Benchmark for K2PbP4O12 (I-4)

### Density
| source | value | notes |
|---|---|---|
| DFT (r2SCAN) | 3.53 g/cm³ | calculated |
| lab | 3.524 g/cm³ | tetragonal, X-ray diffraction |